Relaxed structures from a DFT study of Ga on Al's site next to Hf on Al's site in AlN (P63mc)

They can include metastable forms, forms that only their symmetry keeps from distorting, and reference structures, such as a clean host or a free molecule. Many lattices were held, and may come from another functional. Learned potentials proposed many of the starting structures, and made any amorphous part.

A supercell with the defect (78 Al, 1 Ga, 1 Hf and 80 N atoms, charge -1), relaxed in r2SCAN:
160
Lattice="-12.4285 0 0 6.2142 -5.3817 9.9579 -1.5536 13.4542 0" pbc="T T T"
Al -6.243 1.789 0.009
Al -3.138 1.796 0.004
Al -10.854 4.454 0.024
Al -7.782 4.472 0.01
Al -9.316 7.164 0.01
Al -10.867 9.861 0.005
Al -7.774 9.868 0.007
Al -9.339 12.585 0.016
Al -6.23 12.566 0.006
Ga -9.437 1.726 0.064
N -0.112 1.884 1.839
N -12.407 12.41 1.837
N -7.762 -0.88 1.928
N -4.657 -0.892 1.907
N -1.542 -0.886 1.895
N -6.185 1.791 1.909
N -3.119 1.802 1.9
N -10.857 4.483 1.936
N -7.751 4.516 1.91
N -4.67 4.483 1.9
N -1.569 4.513 1.893
N -9.315 7.17 1.91
N -6.201 7.185 1.89
N -3.114 7.175 1.882
N -0.001 7.172 1.895
N -10.857 9.841 1.903
N -1.566 9.84 1.889
N -7.767 9.865 1.904
N -4.657 9.874 1.888
Hf -10.764 0.959 2.297
Al -4.646 0.903 2.503
Al -1.582 0.909 2.492
Al -6.225 3.581 2.508
Al -3.112 3.597 2.484
Al -0.021 3.643 2.501
Al -10.879 6.289 2.501
Al -7.748 6.297 2.491
Al -4.658 6.274 2.476
Al -1.562 6.294 2.483
Al -9.312 8.956 2.495
Al -6.205 8.975 2.476
Al -3.116 8.96 2.477
Al -0.001 8.964 2.478
Al -10.838 11.618 2.503
Al -1.564 11.623 2.479
Al -7.759 11.657 2.496
Al -4.655 11.665 2.481
Al -7.64 0.882 2.665
Al -9.27 3.713 2.667
N -9.079 1.937 2.844
N -9.311 -1.799 4.399
N -6.192 -1.817 4.385
N -3.095 -1.788 4.377
N 0.004 -1.801 4.373
N -4.618 0.902 4.398
N -1.546 0.908 4.386
N -6.211 3.586 4.414
N -3.1 3.591 4.389
N -0.001 3.603 4.403
N -7.75 6.309 4.387
N -4.65 6.273 4.373
N -1.555 6.286 4.385
N 1.531 6.317 4.399
N -9.326 8.967 4.388
N -6.204 8.97 4.375
N -3.11 8.968 4.375
N -0.008 8.978 4.379
N 1.516 0.873 4.478
N -7.603 0.806 4.564
N -9.322 3.779 4.567
Al -9.251 1.835 4.789
Al -7.736 -0.946 5.04
Al -4.653 -0.895 4.975
Al -1.54 -0.89 4.969
Al 1.553 -0.904 5.004
Al -3.086 1.799 4.991
Al 0.003 1.801 5.008
Al -7.733 4.536 5.046
Al -4.653 4.484 4.98
Al -1.557 4.495 4.988
Al 1.524 4.541 5.044
Al -9.321 7.174 4.98
Al -6.196 7.177 4.957
Al -3.108 7.177 4.969
Al -0.015 7.196 4.985
Al -7.766 9.857 4.958
Al -4.658 9.873 4.963
Al -1.56 9.869 4.97
Al 1.547 9.861 4.982
Al -6.148 1.794 5.053
N -6.24 -3.579 6.84
N 3.124 1.802 6.827
N -6.206 7.147 6.839
N -3.124 -3.594 6.852
N -0.01 -3.582 6.861
N 3.089 -3.595 6.876
N -7.772 -0.929 6.924
N -4.66 -0.897 6.867
N -1.547 -0.897 6.862
N 1.552 -0.915 6.898
N -6.173 1.805 6.937
N -3.095 1.79 6.891
N -0.009 1.807 6.902
N -7.735 4.497 6.927
N -4.646 4.48 6.879
N -1.56 4.493 6.888
N 1.523 4.508 6.93
N -9.326 7.172 6.879
N -3.109 7.176 6.859
N -0.014 7.185 6.886
Al -7.77 0.903 7.425
Al 1.579 0.908 7.42
Al 3.108 3.581 7.422
Al -6.251 8.947 7.397
Al -6.205 -1.797 7.467
Al -3.106 -1.801 7.455
Al -0.007 -1.797 7.477
Al 3.1 -1.806 7.488
Al -4.641 0.883 7.499
Al -1.546 0.888 7.482
Al -6.195 3.593 7.499
Al -3.103 3.583 7.478
Al -0.013 3.594 7.491
Al -7.768 6.285 7.475
Al -4.651 6.275 7.451
Al -1.566 6.288 7.482
Al 1.541 6.295 7.488
Al -3.12 8.973 7.453
Al -0.021 8.976 7.475
Al 3.094 8.969 7.455
N -4.878 -4.611 9.216
N -1.524 -4.504 9.319
N -3.103 -1.757 9.323
N 1.553 0.893 9.347
N 4.66 0.9 9.35
N 3.095 3.577 9.347
N -4.65 6.265 9.349
N 1.532 -4.48 9.371
N 4.6 -4.485 9.35
N -6.212 -1.782 9.36
N -0.01 -1.798 9.377
N 3.097 -1.795 9.383
N -4.652 0.88 9.395
N -1.549 0.892 9.378
N -6.205 3.585 9.392
N -3.105 3.578 9.376
N -0.01 3.59 9.384
N -7.804 6.241 9.365
N -1.568 6.28 9.384
N 1.539 6.289 9.382
Al -6.274 -3.581 9.881
Al 4.657 -0.888 9.942
Al -6.213 1.781 9.949
Al 0.006 1.789 9.946
Al 3.104 1.789 9.93
Al 1.554 4.485 9.941
Al 4.644 4.459 9.944
Al -6.235 7.121 9.881
Al 3.1 7.181 9.949
Al 1.541 -0.895 9.953

A supercell with the defect (79 Al, 1 Hf and 80 N atoms, charge +1), relaxed in r2SCAN:
160
Lattice="-12.4285 0 0 6.2142 -5.3817 9.9579 -1.5536 13.4542 0" pbc="T T T"
Al -6.209 1.796 0.001
Al -3.112 1.799 0.001
Al -12.463 1.858 0.003
Al -9.287 1.857 0.003
Al -10.875 4.5 -0.001
Al -7.754 4.499 0.008
Al -4.663 4.482 0.007
Al -1.565 4.502 0.003
Al -12.43 7.173 0
Al -9.309 7.16 0.006
Al -6.211 7.174 0.009
Al -3.121 7.16 0.008
Al -10.84 9.806 0.001
Al -1.589 9.806 0.002
Al -7.757 9.858 0.003
Al -4.671 9.86 0.004
Al -9.257 12.557 0.003
Al -6.214 12.559 0.004
Al -3.172 12.558 0.003
N -7.768 -0.899 1.897
N -4.66 -0.895 1.901
N -1.553 -0.898 1.896
N -9.322 1.796 1.896
N -6.215 1.791 1.898
N -3.106 1.793 1.898
N 0.001 1.797 1.896
N -10.876 4.485 1.898
N -7.765 4.487 1.909
N -4.661 4.484 1.908
N -1.554 4.486 1.9
N -9.318 7.172 1.908
N -6.213 7.176 1.913
N -3.111 7.172 1.908
N 0 7.178 1.898
N -10.873 9.866 1.895
N -7.765 9.866 1.906
N -4.663 9.867 1.906
N -1.555 9.866 1.896
N -10.875 -0.897 1.968
Al -10.876 0.934 2.525
Al -7.765 0.899 2.493
Al -4.66 0.899 2.491
Al -1.556 0.9 2.493
Al -9.322 3.597 2.493
Al -6.213 3.584 2.49
Al -3.105 3.587 2.49
Al -0.002 3.597 2.494
Al -10.877 6.278 2.488
Al -7.763 6.279 2.503
Al -4.664 6.276 2.502
Al -1.553 6.278 2.489
Al -9.316 8.964 2.492
Al -6.214 8.967 2.501
Al -3.112 8.965 2.493
Al 0 8.967 2.493
Al -10.845 11.642 2.526
Al -1.584 11.643 2.526
Al -7.761 11.66 2.494
Al -4.667 11.661 2.494
N -9.318 -1.795 4.405
N -6.215 -1.787 4.389
N -3.106 -1.787 4.389
N -0.004 -1.796 4.405
N -7.771 0.898 4.389
N -4.66 0.898 4.389
N -1.55 0.897 4.388
N 1.552 0.902 4.404
N -9.325 3.586 4.388
N -6.215 3.582 4.387
N -3.103 3.584 4.387
N 0 3.587 4.39
N -7.765 6.28 4.413
N -4.664 6.279 4.413
N -1.55 6.277 4.386
N 1.55 6.277 4.385
N -9.326 8.973 4.387
N -6.214 8.968 4.412
N -3.103 8.973 4.388
N 0 8.973 4.389
Al -7.766 -0.891 4.989
Al -4.66 -0.893 4.98
Al -1.556 -0.891 4.989
Al 1.553 -0.896 4.988
Al -9.32 1.796 4.988
Al -6.214 1.79 4.98
Al -3.105 1.792 4.978
Al -0.004 1.798 4.99
Al -7.769 4.472 4.969
Al -4.658 4.47 4.968
Al -1.553 4.484 4.978
Al 1.551 4.485 4.979
Al -9.333 7.179 4.968
Al -6.214 7.176 4.999
Al -3.096 7.179 4.968
Al 0 7.176 4.975
Al -7.778 9.875 4.97
Al -4.651 9.876 4.971
Al -1.552 9.863 4.99
Al 1.551 9.864 4.989
N -6.229 -3.573 6.867
N -3.092 -3.573 6.868
N 0.002 -3.587 6.885
N 3.105 -3.586 6.885
N -7.773 -0.891 6.882
N -4.66 -0.896 6.879
N -1.548 -0.892 6.882
N 1.552 -0.898 6.882
N -6.215 1.789 6.88
N -3.103 1.786 6.877
N 0.001 1.795 6.884
N 3.103 1.789 6.882
N -7.773 4.464 6.867
N -4.656 4.463 6.867
N -1.552 4.483 6.878
N 1.552 4.484 6.879
N -9.339 7.183 6.866
N -3.09 7.182 6.866
N 0 7.179 6.873
N -6.214 7.176 6.956
Al -4.612 6.249 7.41
Al -7.816 6.25 7.41
Al -6.214 9.028 7.411
Al -6.22 -1.777 7.465
Al -3.1 -1.777 7.467
Al 0.001 -1.792 7.473
Al 3.105 -1.791 7.472
Al -7.771 0.9 7.472
Al -4.658 0.899 7.468
Al -1.549 0.898 7.474
Al 1.55 0.894 7.474
Al -6.214 3.58 7.46
Al -3.096 3.574 7.464
Al 0.001 3.585 7.472
Al 3.096 3.576 7.467
Al -1.542 6.275 7.462
Al 1.542 6.276 7.462
Al -3.102 8.972 7.463
Al 0 8.969 7.47
Al 3.102 8.974 7.463
N -4.661 -4.33 9.318
N -7.897 6.203 9.317
N -4.532 6.203 9.317
N -1.56 -4.488 9.369
N 1.554 -4.486 9.37
N 4.666 -4.486 9.369
N -6.226 -1.758 9.364
N -3.095 -1.758 9.367
N 0 -1.796 9.374
N 3.106 -1.792 9.372
N -4.659 0.907 9.369
N -1.543 0.898 9.373
N 1.548 0.888 9.374
N 4.655 0.908 9.372
N -6.215 3.596 9.367
N -3.084 3.562 9.366
N 0.001 3.581 9.371
N 3.083 3.563 9.368
N -1.529 6.269 9.364
N 1.529 6.27 9.364
Hf -6.214 7.177 9.879
